DFT results

Mg₇ZnO₈ in Cmmm; DFT (LDA); a 5.898 Å; unit-cell edge length b 11.79 Å; cell parameter along the c axis 4.169 Å
TiMo3CN3 in P3m1; DFT-PBEsol; DOS near E_F (about ±0.4 eV) 0.500 states/eV per atom
InGaSe2 in P63mc, sheet, 1 layer; rSCAN (remark: doubtful); CBM depth below vacuum 4.15 eV
rock-salt CsF in Fm-3m, (110) surface, 12.8 Å film; RPBE (remark: doubtful: it includes the strain energy of another functional's geometry); surface energy γ 0.15 J/m2
NbP in I41md, (110) surface, 4.7 Å film; DFT-PBEsol; average distance from each atom to its closest neighbor 2.485 Å; z_max − z_min of the slab's atomic positions 3.775 Å; smallest interatomic separation 2.452 Å
D019 MoCo3 in P63/mmc; DFT-PBE; DOS near E_F (about ±0.2 eV) 0.750 states/eV per atom; spin polarisation of the electronic states near the Fermi level -9.26 %; largest local spin magnetic moment μ_spin 0.401 μ_B
CoAgAs₄ in R3̄m; DFT-PBE; average volume per atom 18.6 Å³/atom
BaSrTi₂O₆ in R3m, fluorine-on-oxygen substitution (F(O)) (5-fold site), 1/18 substitution; SevenNet-0 (machine-learned potential); energy of substitution -0.63 eV